DFT results

We ran rev-vdW-DF2 on a bilayer of α-In2Se3 (fourfold side up) on α-In2Se3 (fourfold side down) in AbBcA AbCcA stacking (sites lettered from the bottom, anions in capitals) (remark: not checked against measurements; sensitive to the choice of valence shells) and found that its energy relative to AbBcA BcAaB stacking is 118.64 meV per unit cell and its interlayer spacing between the facing atomic planes is 3.776 Å.